| Formula | Space group | Case | Functional | Calculated band gap [eV] |
|---|---|---|---|---|
| CrCdO6I | P-31c | - | DFT (PBEsol) | 0.00 |
| CS14 | R-3m | at p = 2 GPa | HSE06+D3 | 3.45 |
| C14 PuOs2 | - | - | PBEsol+SOC | 0.00 |
| Ga4BPAs4 | Imm2 | +2% biaxial strain in the (100) plane, other dimensions held | PBE0 | 1.64 |
| Fe5CoNi2 | I4/mmm | - | r²SCAN-L | 0.00 |
| LaAlF6 | Fm-3m | - | HSE06 hybrid DFT | 9.28 |
| In4ZrTe4 | P-1 | +2% strain applied along the [001] axis | HSE06 hybrid DFT | 0.00 |
| AgYIn2I6 | R3 | - | r²SCAN-L | 2.03 |
| Sn2SBr2 | R-3m | - | evGW0@r²SCAN | 1.42 |
| thiourea (CH4N2S) | Pnma | at 2 GPa | DD-r²SCANH | 5.68 |
| ZnTiCl6 | Fm-3m | - | HSE06 hybrid DFT | 2.86 |
| Au4Ag4Ge | I4/mmm | - | HSE06 hybrid DFT | 0.00 |